Computed values

InGa4P2As3 [Imm2] was studied in MN12-SX, where its theoretical minimum vertical band gap equals 1.190 eV.
AgAu<sub>3</sub>Al<sub>4</sub>O<sub>8</sub> [R-3m] was studied in r2SCAN, where its theoretical minimum vertical band gap equals 1.125 eV.
V<sub>2</sub>Se<sub>5</sub> [Pmmn] was studied in HISS, where its theoretical minimum vertical band gap equals 1.538 eV and its hole effective mass (harmonic mean over directions) equals 0.696 m_e.
copper(I) sulfate (Cu<sub>2</sub>SO<sub>4</sub>) [P2/c] was studied in HSEsol, where its theoretical minimum vertical band gap equals 2.611 eV.
GeSb<sub>4</sub>S<sub>7</sub> [P-3m1] was studied in HSE06, where its theoretical minimum vertical band gap equals 0.778 eV and its hole effective mass (harmonic mean over directions) equals 0.498 m_e.
silver dicyanamide (AgC<sub>2</sub>N<sub>3</sub>) [Cmcm] was studied in HSE06+D3(BJ), where its theoretical minimum vertical band gap equals 4.419 eV.
Within HSE06, Al<sub>7</sub>N<sub>2</sub>P<sub>5</sub> [I-4m2] is found to have a theoretical minimum vertical band gap of 1.774 eV and a median optical transition energy of 6.080 eV.
Cs<sub>4</sub>RbCuSb<sub>2</sub> [R-3m] (under uniaxial strain of +2% in the [1-100] direction) was studied in r2SCAN, where its theoretical minimum vertical band gap equals 1.355 eV.